compound & symmetry & case & functional & remark & result \\
\hline
bare Ru(0001) & - & reaction Et2S2 → C2H5S* + C2H5S* (Et2S2 = diethyl disulfide), 1.01 nm² cell & optB88-vdW//r2SCAN+rVV10 & not checked against measurements & reaction energy from the separated reactants to the adsorbed products, with the surface annealed -4.54 eV \\
alpha-quartz SiO2 & P3221 & vacancy of O, charge +1, spin 1/2, about C1 symmetry, nucleus: Si with 4 O at 1.58 to 1.82 Å, part of the defect, 4.45 Å from the atom with the most spin & DFT-HSE06 & this charge is never the stable one & Voronoi spin population of the atom 0.001 electrons \\
Br-transfer step from adsorbed MoOBr to the Mo(321) surface, MoOBr* → MoO* + Br* & - & - & harmonic transition-state theory on optB88-vdW//rev-vdW-DF2 & the same calculation in rev-vdW-DF2 missed its lab check on barriers & lg(k_fwd/s⁻¹) at 200 °C 12.0; lg(k_fwd/s⁻¹) at 300 °C 12.1; lg(k_fwd/s⁻¹) at 400 °C 12.1; log10 of the reverse rate constant in s⁻¹ at 300 °C, per site at unit coverages 8.9 \\
gas-phase dissociation SnCl2(OMe) → SnCl(OMe) + Cl & - & - & B2GP-PLYP-D3(BJ)//ωB97X-D3(BJ) & not checked against measurements & bond cleavage energy at 0 K 1.68 eV \\
free-standing ZrO2 slab (parent phase: tetragonal P42/nmc, orientation: (110), cation layers: 6) & - & indexed with a = 3.6 Å, b = 3.6 Å, c = 5.2 Å, clean slab biaxially strained by -1.5% & HSE06 on r2SCAN+rVV10 geometries & not checked against measurements & energy of the equally strained parent crystal relative to the unstrained bulk monoclinic (P21/c) phase 111.4 meV per cation \\
electron-impact ion-pair formation from gas-phase HfF2(NH2) giving HfF(NH2)⁺ and F⁻ & - & - & PBE0-D3(BJ)//ωB97X-D3(BJ) & not checked against measurements & thermochemical reaction threshold ΔE(0 K) 10.29 eV \\
single Ru adatom on W(1 ML, pseudomorphic)/Ta(110) & - & - & r2SCAN+rVV10 & the added element's arrangement is assumed & nearest W neighbor distance in the transition-state geometry of the most favorable hop 2.34 angstrom; adatom height at the transition state of the easiest hop, relative to the clean surface's outermost atom 1.78 angstrom; Bader charge at the transition state for the most favourable hop -0.58 e; abs(ms) of the adatom from Hirshfeld partitioning, saddle point of the lowest-barrier hop 0.00 μB \\
gas-phase reaction Pb(OiPr)2 → PbH(OiPr) + Me2CO & - & - & transition-state theory on ωB97M-V//PBE0-D3(BJ) & not checked against measurements; the saddle lies below the separated products & log10 of the high-pressure-limit rate constant in s⁻¹ at 200 °C 2.2; log10 of the high-pressure-limit rate constant in s⁻¹ at 300 °C 4.2; log10 of the high-pressure-limit rate constant in s⁻¹ at 400 °C 5.6 \\
gas-phase ion-pair formation e⁻ + AlH2(OSiMe3) → AlH2⁺ + OSiMe3⁻ + e⁻ & - & - & r2SCAN-D4//ωB97X-D3(BJ) & not checked against measurements & thermochemical reaction threshold ΔE(0 K) 10.02 eV \\
gas-phase dissociative ionization e⁻ + GeMe(OH)3 → Ge(OH)3⁺ + CH3 + 2 e⁻ & - & - & B2GP-PLYP-D3(BJ)//ωB97X-D3(BJ) & not checked against measurements & thermochemical reaction threshold ΔE(0 K) 11.10 eV \\
gaseous PCl2Br & - & name: bromodichlorophosphine & binary-encounter-Bethe (BEB) theory on Hartree-Fock orbitals with an ωB97M-V threshold & not checked against measurements & total EI cross section (100 eV) 12.2 Å²; total EI cross section (200 eV) 9.30 Å²; total EI cross section (500 eV) 5.27 Å²; total EI cross section (1000 eV) 3.14 Å² \\
nitrogen incorporated in place of oxygen in the amorphous In2O3 network & - & at an O site with original In–O bond lengths of 2.09, 2.14 and 2.17 Å & DFT-HSE06 & a learned potential made the glass; not checked against measurements, and a related check on crystals missed; one site in one model & reaction energy ΔE for V_O (charge +2) + ½N2 → filled site (charge -1) with EF at the conduction band minimum (negative if favourable) 3.22 eV \\
gas-phase reaction [Al(vinyl)3]2 → 2 Al(vinyl)3 & - & - & ωB97M(2)//PBE0-D3(BJ) & not checked against measurements & heat of dissociation at 298 K 94.3 kJ mol⁻¹ \\
CH3N(C)CHCN(C)CH3 on Co(0001) & - & - & r2SCAN+rVV10//rev-vdW-DF2 & the same calculation in rev-vdW-DF2 missed its lab check & formation energy E_f with respect to gaseous CH4, NH3 and H2 8.90 eV \\
amorphous In-Ga-Zn oxide (In:Ga:Zn = 1:3:2) & - & O atom (bonded to 2 Ga and 1 Zn at 1.84 to 1.93 Å), defect-free, quenched sample 4 & DFT-r2SCAN & such values missed their lab check; a learned potential made the glass & nuclear quadrupole coupling constant C_Q of ¹⁷O 4.76 MHz; asymmetry ηQ of the quadrupole coupling tensor 0.57 \\
clean germanium (100) surface with p(2×2) ordering of buckled dimers & - & BCl3 adsorbed, 1.28 nm² periodic slab, gas held at 10 Pa & transition-state theory on rev-vdW-DF2//r2SCAN+rVV10 & this method missed its lab check on desorption; the adsorbed molecule has a nearly broken bond & base-10 logarithm of the equilibrium fractional coverage of the intact adsorbate at 250 °C, without reactions -4.8 \\
CH3CH(CH)NCHCNC(CH2)CH2 on Ni(111) & - & - & rev-vdW-DF2 & this method missed its lab check & formation energy E_f with respect to gaseous CH4, NH3 and H2 8.37 eV \\
uncovered W(100) substrate & - & one impact of a neutral 25 eV He atom, normally incident, aimed 1.65 Å from one top-layer W atom and 1.80 Å from another, substrate temperature 0 K, depths relative to the highest substrate atom, negative above it & r2SCAN molecular dynamics & one trajectory, not a mean & nearest-neighbor distance of the projectile at t = 12.5 fs 1.05 angstrom; nearest-neighbor distance of the projectile at t = 13.8 fs 1.23 angstrom; nearest-neighbor distance of the projectile at t = 21.7 fs 1.41 angstrom; nearest-neighbor distance of the projectile at t = 28.2 fs 1.47 angstrom; nearest-neighbor distance of the projectile at t = 32.4 fs 1.84 angstrom; nearest-neighbor distance of the projectile at t = 38.4 fs 3.50 angstrom \\
bare NiAl(110) & - & Cl atom (bonded to Al and 2 Ni of the surface) of reacted GeCl4 (split into Cl3Ge (on Al and Ni) and Cl (on Al and Ni)), coverage 1.08 per nm² & r2SCAN on r2SCAN+rVV10 geometries & other products may be lower & ground-state q_Bader(Cl) -0.70 e; Bader charge on Cl in the core-hole state, including the charge of the hole -0.13 e; increase in the adsorbate's Bader electron population with the core hole (an overestimate of the charge transfer) 0.50 \\
gas-phase addition MoO2(acac)2 + NH3 → MoO(acac)2(NH2)(OH) & - & acac: acetylacetonate & ωB97M-V//ωB97X-D3(BJ) & - & Eckart-barrier tunneling enhancement factor at the highest saddle point at 100 °C 4.1; Eckart-barrier tunneling enhancement factor at the highest saddle point at 200 °C 2.3; Eckart-barrier tunneling enhancement factor at the highest saddle point at 300 °C 1.7; Eckart-barrier tunneling enhancement factor at the highest saddle point at 400 °C 1.5 \\
the gas-phase dissociation Si(OMe)3(StBu) → Si(OMe)3 + StBu & - & - & PBE0-D3(BJ)//ωB97X-D3(BJ) & not checked against measurements & bond cleavage energy at 0 K 3.94 eV \\
reduced-density amorphous InGaZnO4 (ρ = 4.75 g cm⁻³) & - & In atom (with a share of the trapped electrons; neighbours O at 2.10, 2.14 and 2.21 Å; nearest metal Zn at 2.63 Å; 4.96 Å from the defect) at interstitial H (charge -1; as a hydroxyl; nearest metals Zn at 2.4 Å, In at 2.7 Å, Ga at 3.0 Å, Zn at 3.4 Å and Zn at 4.0 Å) & DFT-r2SCAN & such values missed their lab check, which had only other elements; a learned potential made the glass; metals trap two of the electrons, and in HSE06 such forms are almost never as stable as charge +1; includes a lasting rearrangement of the glass & C_Q(¹¹⁵In) -325 MHz; asymmetry ηQ of the quadrupole coupling tensor 0.23 \\
amorphous In-Ga-Zn oxide (In:Ga:Zn = 1:3:6) & - & Zn atom (neighbours O at 1.90, 1.92, 1.96 and 2.40 Å; nearest metal Ga at 2.96 Å; 4.17 Å from the defect) at an O vacancy holding one H (charge 0; as H on metal; the missing O was bonded to 2 Ga and 1 Zn; nearest metals Ga at 1.8 Å, Zn at 2.0 Å, Ga at 2.4 Å, Zn at 2.5 Å and Zn at 3.1 Å) & HSE06 on r2SCAN geometries & a learned potential made the glass; it may ionize in a larger cell; this form is never the stable one in HSE06 & s contribution to the local spin moment in the PAW sphere 0.003 electrons; p-electron spin moment of the atom within its PAW sphere 0.003 electrons; on-site d spin population (PAW sphere) 0.001 electrons \\
rock-salt AlN doped with 50 at.% Cr (cation basis) & - & zero pressure, one Al24Cr24N48 SQS & r2SCAN+rVV10 & not checked against measurements; an electronic state is unsure & a 4.111 angstrom \\
amorphous In-Ga oxide (In:Ga = 3:1) & - & O atom (bonded to 4 In; 2.20 Å from the defect) at interstitial H (charge -1; as H on metal; nearest metals In at 1.8 Å, In at 2.2 Å, In at 2.5 Å, In at 3.0 Å and In at 3.1 Å) & HSE06 on r2SCAN geometries & such values missed their lab check; a learned potential made the glass; usually not the lowest form at this charge & nuclear quadrupole coupling constant C_Q of ¹⁷O -2.22 MHz \\
single Mn atom on free-standing graphene with a V_C monovacancy, 2% biaxial tensile strain & - & adsorption configuration, supercell of 71 atoms excluding the adatom & r2SCAN+rVV10 & - & φ on the metal-atom side 4.06 eV \\
RhAl & No. 221 & decohesion between adjacent (100) planes, complementary Al- and Rh-terminated surfaces, initial interplanar distance 1.49 Å at the cleavage plane & DFT-r2SCAN & r2SCAN probably overstates the clean faces' magnetism & unrelaxed separation energy at an opening displacement of 1.05 Å 3.001 J/m^2; unrelaxed separation energy at an opening displacement of 1.4 Å 3.957 J/m^2; unrelaxed separation energy at an opening displacement of 1.9 Å 4.928 J/m^2; unrelaxed separation energy at an opening displacement of 2.6 Å 5.729 J/m^2; unrelaxed separation energy at an opening displacement of 3.6 Å 6.191 J/m^2; ideal work of separation (rigid, fully separated) 6.343 J/m^2 \\
layered hexagonal (held flat) AlN with Be on 12.5% of the cation sites and compensating vacancies on 4.17% of the N sites & - & stress-free, one quasi-random Al42Be6N46 cell & DFT-r2SCAN & not checked against measurements & total energy relative to the wurtzite structure 213.9 meV per formula unit \\
zinc-blende InAs & No. 216 & iridium-on-indium substitution & DD-RSH-CAM & spin-orbit coupling matters here, and is left out; a less sure level; less sure for a partly filled d or f shell; this method missed its lab check & (0/+) level relative to the valence band maximum 0.43 eV; (0/+) level's depth below the conduction band minimum 0.10 eV \\
the gas-phase dissociative electron attachment e⁻ + CrOF2 → CrF2⁻ + O & - & - & B2GP-PLYP-D3(BJ)//ωB97X-D3(BJ) & not checked against measurements; spin-contaminated & thermochemical reaction threshold ΔE(0 K) 3.01 eV \\
4-layer stack of InSe in AbbA CaaC BccB CbbC stacking & - & atomic planes listed from the bottom, A/B/C for anions and a/b/c for cations & DFT (LDA) & not checked against measurements & valence-band maximum (VBM) vs. vacuum above the slab -5.547 eV; conduction band edge with respect to the vacuum level above the slab -4.858 eV \\
Mn substituting for Ru at the Σ3 (112)[1-10] symmetric tilt grain boundary in CsCl-type RuAl & - & number of solute atoms per unit GB area = 2.29 nm⁻² & r2SCAN + Landauer transport & this method missed its lab check on pure metals' clean boundaries; what a magnetic solute adds depends strongly on the functional; may not be converged & spin-up channel area-specific resistance 1.91 fΩ m²; specific resistance for spin-down electrons 2.06 fΩ m² \\